DFT results

crystal  space group  system  theory  remark  result
cubic antiperovskite Ca3SiO(100)  -  terminated by a half-occupied layer of Ca2O, with CaSi beneath, from the bulk band edges  r²SCAN  The ionisation energy lies outside the usual range, so it may be wrong  ionization energy 1.6 eV
CuAl0.625In0.375Se2  No. 122  chemically disordered alloy  r²SCAN  -  mixing energy 6.2 meV/atom; interaction parameter 0.105 eV per shared site; density 5.15 g/cm³; volume above Vegard's law -0.1 %